Calculated properties

ordered Mg₀.₅Zn₀.₅I (P6₃/mmc, #194); r²SCAN; average ε_∞: 3.659; n_avg (long-wavelength limit, mean over directions): 1.913; signed birefringence (n_ε − n_ω): -0.205
Rb₂MoF₄Br₂ (I4/mmm, #139); BEEF-vdW; volume: 25.7 A^3/atom